α-cristobalite SiO₂(101) surface with 4.9 single silanol groups per nm², band of the O-H stretch of weakly hydrogen-bonded OH bonded to Si (the higher in wavenumber of 2 such; 2 modes per cell) at the reacting site before the step Ge-O-H* + HfCl4 → Ge-O-HfCl3* + HCl (earlier: GeCl4 binds at O-H and loses Cl as HCl, then H2O replaces the grafted group's Cl with OH, releasing HCl (three times)), 1.6 nm² cell by r²SCAN+rVV10 (remark: such values missed their lab check in r2SCAN+rVV10; rough for a hydrogen-bonded group) → anharmonic frequency (Morse estimate) 3573 1/cm